Simulation summary

According to r2SCAN, an O atom (bonded to 1 In, 1 Ga and 2 Zn; 3.57 Å from the defect) at interstitial H (charge +1; as a hydroxyl; nearest metals Zn at 2.4 Å, Zn at 2.5 Å, In at 2.7 Å, Ga at 2.7 Å and Zn at 2.8 Å) in amorphous InGaZnO4 (cooled at 3 K/ps) (remark: not checked against measurements; a learned potential made the glass; includes a lasting rearrangement of the glass; without the cell's charged background, about 0.2 eV higher per unit of positive charge; with the core hole its sign may differ) has an initial-state O 1s binding energy relative to the average for oxygen in the defect-free film of 0.05 eV and a change in the atom's initial-state O 1s binding energy on introducing the defect of -0.06 eV.